DFT results

Ti36HfSi17N18 (space group P-6m2) / GGA-PBEsol / bulk modulus: 193 GPa
Ac2NiN (space group Cmcm) / r²SCAN / bulk modulus: 71 GPa